Simulation summary

Q: What does HSE06 hybrid DFT give for Mn(NH3)2I2 (C2/m)?
A: The calculated E_g is 4.29 eV.

Q: What does r²SCAN+rVV10 give for Y₈Ge₃CTe₄ (R3̄m)?
A: The solar absorptance of an opaque sample is 62 %, the luminous transmittance of a 10 nm thick film is 43 %, the bandwidth of hyperbolic dispersion is 0.00 eV and the mean imaginary dielectric constant ε₂ due to interband transitions at wavelengths of 800 to 2500 nm is 11.

Task: estimate the r2SCAN meta-GGA result for ordered Ba₀.₇₅Sr₀.₂₅Zn (P4/mmm).
Answer: interband imaginary permittivity ε″ at 0.5 eV 48, interband imaginary permittivity ε″ at 0.75 eV 33, interband imaginary permittivity ε″ at 1 eV 28, interband imaginary permittivity ε″ at 1.25 eV 16, interband imaginary permittivity ε″ at 1.5 eV 10 and interband imaginary permittivity ε″ at 2 eV 12

Task: estimate the r²SCAN+rVV10 result for Rb₂CeU₂S₆ (rubidium cerium uranium sulfide) (C2/m).
Answer: electron occupation of the 5f subshell per uranium atom 3.0, occupied U 5f band centre relative to E_F -0.87 eV, electron occupation of the 3p subshell per sulfur atom 4.7 and occupied S 3p band centre relative to E_F -3.43 eV